[optB88-vdW] Zr₂Ga [I4/mcm, tetragonal]: density of states within about 0.2 eV of the Fermi energy = 0.935 states/eV per atom